With r2SCAN-D4/SMD//B3LYP-D4 with no outer waters, we obtain for the aqueous conversion of [Hg(C3H4N2)2(H2O)2]²⁺ (distorted seesaw, singlet, ligand bound by 2 ring N, protonated at ring N ×2) to [Hg(C3H4N2)2(H2O)]²⁺ (T-shaped, singlet, ligand bound by 2 ring N, protonated at ring N ×2) (balanced by liquid water; ligand, in any protonation state: pyrazole) (remark: not checked against measurements) a standard Gibbs energy change (ΔG°, 25 °C) of 4.9 kJ mol⁻¹.
With LC-ωPBE-D3(BJ)/SMD//B3LYP-D4 with no outer waters, we obtain for the aqueous conversion of [Sn(H2PO4)2(OH)2(H2O)2] (octahedral, singlet, ligand bound by 2 phosphoryl O, protonated at phosphoryl O ×4) to [Sn(H2PO4)(H3PO4)(OH)3(H2O)] (octahedral, singlet, ligand bound by 2 phosphoryl O, protonated at phosphoryl O ×5) (balanced by liquid water; ligand, in any protonation state: phosphate) (remark: not checked against measurements) a standard Gibbs energy change (ΔG°, 25 °C) of 5.3 kJ mol⁻¹.
With ωB97M-V/SMD//B3LYP-D4 with no outer waters, we obtain for the aqueous conversion of [Mn(H3SiO4)(OH)(H2O)4] (octahedral, sextet, ligand bound by 1 O, protonated at O ×3) to [Mn(H3SiO4)(OH)(H2O)2] (tetrahedral, sextet, ligand bound by 1 O, protonated at O ×3) (balanced by liquid water; ligand, in any protonation state: silicate) (remark: not checked against measurements) a standard Gibbs energy change (ΔG°, 25 °C) of 13.8 kJ mol⁻¹.
Calculations on the aqueous conversion of [Ce(SO4)(OH)(H2O)7]⁺ (tricapped trigonal prismatic, singlet, ligand bound by 1 sulfuryl O) to [Ce(SO4)(OH)(H2O)5]⁺ (square antiprismatic, singlet, ligand bound by 2 sulfuryl O) (balanced by liquid water; ligand, in any protonation state: sulfate) with LC-ωPBE-D3(BJ)/SMD//B3LYP-D4 with no outer waters (remark: not checked against measurements) yield a standard Gibbs energy change (ΔG°, 25 °C) of -27.9 kJ mol⁻¹.
Calculations on the aqueous conversion of [TiF2(OH)3(H2O)]²⁻ (octahedral, doublet) to [TiF2(OH)3]²⁻ (trigonal bipyramidal, doublet) (balanced by liquid water) with PBE0-D3(BJ)/SMD//B3LYP-D4 with no outer waters (remark: not checked against measurements) yield a standard Gibbs energy change (ΔG°, 25 °C) of -22.9 kJ mol⁻¹.
With LC-ωPBE-D3(BJ)/SMD//B3LYP-D4 with no outer waters, we obtain for the aqueous conversion of [Cr(C6H4O2)2(H2O)2]⁻ (octahedral, quartet, ligand bound by 4 phenolic O) to [Cr(C6H4O2)(C6H5O2)(OH)(H2O)2]⁻ (octahedral, quartet, ligand bound by 3 phenolic O, protonated at phenolic O) (balanced by liquid water; ligand, in any protonation state: catecholate) (remark: not checked against measurements) a standard Gibbs energy change (ΔG°, 25 °C) of 34.4 kJ mol⁻¹.
With PBE0-D3(BJ)/SMD//B3LYP-D4 with no outer waters, we obtain for the aqueous conversion of [Ba(C3H2O4)(H2O)8] (tricapped trigonal prismatic, singlet, ligand bound by 1 carboxyl O) to [Ba(C3H2O4)(H2O)7] (dodecahedral, singlet, ligand bound by 1 carboxyl O) (balanced by liquid water; ligand, in any protonation state: malonate) (remark: not checked against measurements) a standard Gibbs energy change (ΔG°, 25 °C) of -17.3 kJ mol⁻¹.
With PBE0-D3(BJ)/SMD//B3LYP-D4 with no outer waters, we obtain for the aqueous conversion of [Ru(C2O4)(OH)(H2O)3]⁻ (octahedral, singlet, ligand bound by 2 carboxyl O) to [Ru(C2O4)(OH)(H2O)4]⁻ (octahedral, singlet, ligand bound by 1 carboxyl O) (balanced by liquid water; ligand, in any protonation state: oxalate) (remark: not checked against measurements) a standard Gibbs energy change (ΔG°, 25 °C) of 28.8 kJ mol⁻¹.
With LC-ωPBE-D3(BJ)/SMD//B3LYP-D4 with no outer waters, we obtain for the aqueous conversion of [As(C2H4NO2)2(OH)] (seesaw, singlet, ligand bound by 2 amine N and 1 carboxyl O) to [AsO(C2H4NO2)(C2H5NO2)] (seesaw, singlet, ligand bound by 1 amine N and 2 carboxyl O, protonated at amine N) (balanced by liquid water; ligand, in any protonation state: glycinate) (remark: not checked against measurements) a standard Gibbs energy change (ΔG°, 25 °C) of -6.6 kJ mol⁻¹.
Calculations on the aqueous conversion of [Ba(NO3)(H2O)8]⁺ (capped square antiprismatic, singlet, ligand bound by 1 O) to [Ba(NO3)(H2O)7]⁺ (capped square antiprismatic, singlet, ligand bound by 2 O) (balanced by liquid water; ligand, in any protonation state: nitrate) with LC-ωPBE-D3(BJ)/SMD//B3LYP-D4 with no outer waters (remark: not checked against measurements) yield a standard Gibbs energy change (ΔG°, 25 °C) of -17.8 kJ mol⁻¹.
With LC-ωPBE-D3(BJ)/SMD//B3LYP-D4 with no outer waters, we obtain for the aqueous conversion of [Au(C3H2O4)2]⁻ (square planar, singlet, ligand bound by 4 carboxyl O) to [Au(C3H2O4)(C3H3O4)(OH)]⁻ (square planar, singlet, ligand bound by 3 carboxyl O, protonated at carboxyl O) (balanced by liquid water; ligand, in any protonation state: malonate) (remark: not checked against measurements) a standard Gibbs energy change (ΔG°, 25 °C) of 9.9 kJ mol⁻¹.
Calculations on the aqueous conversion of [Cu(C5H10NO2S)(H2O)2] (distorted tetrahedral, singlet, ligand bound by 1 amine N and 1 thioether S) to [Cu(C5H10NO2S)(H2O)] (tetrahedral, singlet, ligand bound by 1 amine N, 1 carboxyl O and 1 thioether S) (balanced by liquid water; ligand, in any protonation state: L-methioninate) with ωB97M-V/SMD//B3LYP-D4 with no outer waters (remark: not checked against measurements) yield a standard Gibbs energy change (ΔG°, 25 °C) of -10.3 kJ mol⁻¹.
With PBE0-D3(BJ)/SMD//B3LYP-D4 with no outer waters, we obtain for the aqueous conversion of [Pb(C2H7O7P2)(H2O)4]⁺ (distorted pentagonal pyramidal, singlet, ligand bound by 2 phosphoryl O, protonated at alcohol O and phosphoryl O ×3) to [Pb(C2H7O7P2)(H2O)]⁺ (trigonal pyramidal, singlet, ligand bound by 2 phosphoryl O, protonated at alcohol O and phosphoryl O ×3) (balanced by liquid water; ligand, in any protonation state: 1-hydroxyethane-1,1-diphosphonate) (remark: not checked against measurements) a standard Gibbs energy change (ΔG°, 25 °C) of -17.0 kJ mol⁻¹.
With ωB97M-V/SMD//B3LYP-D4 with no outer waters, we obtain for the aqueous conversion of [La(NH2OH)(OH)(H2O)6]²⁺ (square antiprismatic, singlet, ligand bound by 1 amine N, protonated at O on N) to [La(NH2O)(H2O)6]²⁺ (dodecahedral, singlet, ligand bound by 1 O on N and 1 amine N) (balanced by liquid water; ligand, in any protonation state: hydroxylamine) (remark: not checked against measurements) a standard Gibbs energy change (ΔG°, 25 °C) of -4.2 kJ mol⁻¹.
With r2SCAN-D4/SMD//B3LYP-D4 with no outer waters, we obtain for the aqueous conversion of [Cd(C6H5O2)(H2O)4]⁺ (distorted octahedral, singlet, ligand bound by 1 phenolic O and 1 phenolic OH, protonated at coordinated phenolic O) to [Cd(C6H5O2)(H2O)5]⁺ (octahedral, singlet, ligand bound by 1 phenolic O, protonated at phenolic O) (balanced by liquid water; ligand, in any protonation state: catecholate) (remark: not checked against measurements) a standard Gibbs energy change (ΔG°, 25 °C) of 2.4 kJ mol⁻¹.
Calculations on the aqueous conversion of [Ru(C2H3O2)2(H2O)4] (octahedral, singlet, ligand bound by 2 carboxyl O) to [Ru(C2H3O2)2(H2O)3] (octahedral, singlet, ligand bound by 3 carboxyl O) (balanced by liquid water; ligand, in any protonation state: acetate) with PBE0-D3(BJ)/SMD//B3LYP-D4 with no outer waters (remark: not checked against measurements) yield a standard Gibbs energy change (ΔG°, 25 °C) of 15.1 kJ mol⁻¹.
Calculations on the aqueous conversion of [Zn(C2H2N3)(C2H3N3)(H2O)4]⁺ (octahedral, singlet, ligand bound by 2 ring N, protonated at ring N) to [Zn(C2H2N3)(C2H3N3)(H2O)3]⁺ (trigonal bipyramidal, singlet, ligand bound by 2 ring N, protonated at ring N) (balanced by liquid water; ligand, in any protonation state: 1,2,4-triazole) with ωB97M-V/SMD//B3LYP-D4 with 12 explicit outer waters and a learned potential's vibrations (remark: not checked against measurements; unsure by about 10 kJ/mol) yield a standard Gibbs energy change (ΔG°, 25 °C) of 20.0 kJ mol⁻¹.
With ωB97M-V/SMD//B3LYP-D4 with 12 explicit outer waters and a learned potential's vibrations, we obtain for the aqueous conversion of [Mo(HPO4)(H2O)5]⁺ (octahedral, quartet, ligand bound by 1 phosphoryl O, protonated at phosphoryl O) to [Mo(H2PO4)(OH)(H2O)4]⁺ (octahedral, quartet, ligand bound by 1 phosphoryl O, protonated at phosphoryl O ×2) (balanced by liquid water; ligand, in any protonation state: phosphate) (remark: not checked against measurements; unsure by about 10 kJ/mol) a standard Gibbs energy change (ΔG°, 25 °C) of 7.0 kJ mol⁻¹.
With LC-ωPBE-D3(BJ)/SMD//B3LYP-D4 with no outer waters, we obtain for the aqueous conversion of [NiF4(H2O)2]⁻ (octahedral, doublet) to [NiF4(H2O)]⁻ (square pyramidal, doublet) (balanced by liquid water) (remark: not checked against measurements) a standard Gibbs energy change (ΔG°, 25 °C) of 6.4 kJ mol⁻¹.
Calculations on the aqueous conversion of [Ga(C2H8N2)3]³⁺ (octahedral, singlet, ligand bound by 6 amine N) to [Ga(C2H8N2)2(C2H9N2)(OH)]³⁺ (octahedral, singlet, ligand bound by 5 amine N, protonated at amine N) (balanced by liquid water; ligand, in any protonation state: ethylenediamine) with LC-ωPBE-D3(BJ)/SMD//B3LYP-D4 with no outer waters (remark: not checked against measurements) yield a standard Gibbs energy change (ΔG°, 25 °C) of 28.8 kJ mol⁻¹.
Calculations on the aqueous conversion of [Cd(C2H7NO)(OH)(H2O)4]⁺ (octahedral, singlet, ligand bound by 1 amine N, protonated at alcohol O) to [Cd(C2H7NO)(OH)(H2O)]⁺ (tetrahedral, singlet, ligand bound by 1 alcohol OH and 1 amine N, protonated at coordinated alcohol O) (balanced by liquid water; ligand, in any protonation state: ethanolamine) with ωB97M-V/SMD//B3LYP-D4 with no outer waters (remark: not checked against measurements) yield a standard Gibbs energy change (ΔG°, 25 °C) of -8.7 kJ mol⁻¹.
With r2SCAN-D4/SMD//B3LYP-D4 with no outer waters, we obtain for the aqueous conversion of [VF3(OH)(H2O)2]⁻ (distorted octahedral, triplet) to [VF3(OH)(H2O)]⁻ (trigonal bipyramidal, triplet) (balanced by liquid water) (remark: not checked against measurements) a standard Gibbs energy change (ΔG°, 25 °C) of -5.6 kJ mol⁻¹.
Calculations on the aqueous conversion of [MoO(C6H5O7)(H2O)2] (octahedral, doublet, ligand bound by 1 alcohol O and 2 carboxyl O, protonated at carboxyl O) to [MoO(C6H6O7)(OH)(H2O)] (octahedral, doublet, ligand bound by 1 alcohol OH and 2 carboxyl O, protonated at carboxyl O and coordinated alcohol O) (balanced by liquid water; ligand, in any protonation state: citrate) with ωB97M-V/SMD//B3LYP-D4 with 12 explicit outer waters and a learned potential's vibrations (remark: not checked against measurements; unsure by about 10 kJ/mol) yield a standard Gibbs energy change (ΔG°, 25 °C) of 16.0 kJ mol⁻¹.
With ωB97M-V/SMD//B3LYP-D4 with no outer waters, we obtain for the aqueous conversion of [In(C3H4N2)2(OH)(H2O)3]²⁺ (octahedral, singlet, ligand bound by 2 ring N, protonated at ring N ×2) to [In(C3H4N2)2(OH)(H2O)2]²⁺ (trigonal bipyramidal, singlet, ligand bound by 2 ring N, protonated at ring N ×2) (balanced by liquid water; ligand, in any protonation state: imidazole) (remark: not checked against measurements) a standard Gibbs energy change (ΔG°, 25 °C) of 15.0 kJ mol⁻¹.